| compound | case | theory | remark | result |
|---|---|---|---|---|
| bare Mo(110) | surface Mo atom (bonded to H and 10 Mo, and to S of the adsorbate; 0.1 Å above the adsorbate-free surface's top heavy atom) beside reacted MeSH (split into CH3S (on Mo) and H (on Mo)), coverage 0.89 per nm² | r2SCAN on r2SCAN+rVV10 geometries | other products may be lower | Bader charge on Mo in the ground state 0.34 e; Bader charge on core-ionised Mo, counting the hole's positive charge -0.12 e |
| bare Si(100) in the p(2×2) buckled-dimer reconstruction | Mo atom (in Cl2MoO; bonded to O and 2 Cl, and to Si of the surface) of reacted MoOCl4 (split into Cl2MoO (on Si) and 2 × Cl (on Si)), coverage 0.85 per nm² | r2SCAN on r2SCAN+rVV10 geometries | other products may be lower; less sure, as electrons probably drifted into a level that the hole pulls down | Bader charge on core-ionised Mo, counting the hole's positive charge 0.88 e; adsorbate Bader electron gain in the core-hole state (overstates charge transfer) 0.89 |